Formula  System  Functional  Result
wz-AlN with Hf and compensating vacancies on 18.8% and 6.25% of the cation lattice sites, respectively  fully relaxed, one Al36Hf9N48 SQS, lowest unconstrained polarization switching pathway found for 48 f.u.  r2SCAN+rVV10  volume per cation site (at the transition state) 22.57 Å³; c/a ratio (at the transition state) 1.578; theoretical band gap (at the transition state) 3.12 eV
cadmium-doped HfO2, antipolar orthorhombic phase (Pbca), 9.38% of cation sites doped, 4.69% of oxygen sites vacant as compensation  0 GPa, Hf29Cd3O61 quasirandom supercell, single configuration  r2SCAN+rVV10  volume per cation site 33.16 Å³